Within GGA-PBEsol, Sn diffusion along the symmetrical [1-10] tilt boundary (Σ = 3, (111) boundary plane) in body-centred cubic Mo (remark: the same calculation in r2SCAN missed its lab check) is found to have a migration barrier of the pair of substitutional Sn and a vacancy on Mo sites (along [1-10]) of 0.95 eV, a migration barrier of the pair of substitutional Sn and a vacancy on Mo sites (along [11-2]) of 0.95 eV, a migration barrier of the Sn interstitial or interstitialcy (along [1-10]) of 1.94 eV and a migration barrier of the Sn interstitial or interstitialcy (along [11-2]) of 1.94 eV.